Calculated properties

- GaAl3P4 [P-43m], As on P's site, an ordered alloy: r2SCAN meta-GGA Bader charge of the As atom (defect charge 0) -1.78 e